crystal & symmetry & theory & ΔH$_{f}$ [eV/atom] & experimental value \\
\hline
CuNi$_{5}$Fe$_{2}$ & P4/mmm, no. 123 & r2SCAN & -0.1 & - \\
BeGeW$_{2}$Te$_{6}$ & P$\bar{1}$, no. 2 & r2SCAN+rVV10 & -0.1 & - \\
Al2SnSi2 & Amm2 & r2SCAN & 0.1 & - \\
Be$_{2}$GeO$_{4}$ & I$\bar{4}$2d, no. 122 & r2SCAN & -2.4 & - \\
MnF3 & C2/c & r2SCAN+U & -2.8 & formation enthalpy = -1071.1 kJ/mol (298 K) \\
Ta5WAs3 & Pnnm & r2SCAN & -0.4 & - \\
AlGe$_{5}$Bi$_{2}$ & Pm, no. 6 & r2SCAN+rVV10 & 0.1 & - \\
Co$_{2}$GeTe$_{5}$ & Pnnm, no. 58 & r2SCAN+rVV10 & 0.0 & - \\
Sn$_{2}$LiK$_{4}$N$_{3}$ & C2/c, no. 15 & r2SCAN & -0.2 & - \\
Sn$_{2}$InAu$_{2}$Si$_{3}$ & P3m1, no. 156 & r2SCAN & 0.0 & - \\
Ni$_{2}$ZnGeO$_{5}$ & C2, no. 5 & r2SCAN+U & -1.6 & - \\
Zr$_{2}$Ba$_{5}$P$_{3}$ & P$\bar{6}$m2, no. 187 & r2SCAN & -0.7 & - \\
Cr$_{2}$AlCoN$_{4}$ & R$\bar{3}$m, no. 166 & r2SCAN & -0.7 & - \\
Mn$_{3}$MgLiSi$_{8}$B$_{48}$ & Pm, no. 6 & r2SCAN & -0.1 & - \\
WSeF$_{2}$ & P2/m, no. 10 & r2SCAN+U+rVV10 & -1.4 & - \\
ZnFeMg$_{2}$Ge$_{2}$ & P4/nmm, no. 129 & r2SCAN & -0.1 & - \\